crystal & space group & case & functional & remark & formation energy [eV] \\
\hline
In₅Rh & Pmma, No. 51 & neutral vacant In site (site 1 of 4), 24-atom cell, Rh-rich growth conditions & vdW-DF2 & doubtful: it includes the strain energy of another functional's geometry & -0.54 \\
LiNbO3-type PbZnO₃ & - & neutral vacant Pb site, 40-atom supercell, elemental reference states & MACE-MPA-0 (machine-learned potential) & - & 6.81 \\
GaIn₅NAs₅ & P1, No. 1 & neutral Ga-on-In antisite (site 5 of 5), 24-atom supercell, elemental reference states & DFT (r2SCAN) & - & -0.28 \\
Ni₂PdGe₄ & R3̄m, No. 166 & neutral vacant Ge site (6-fold site), 28-atom supercell, elemental reference states & MACE-MPA-0 (machine-learned potential) & - & 1.70 \\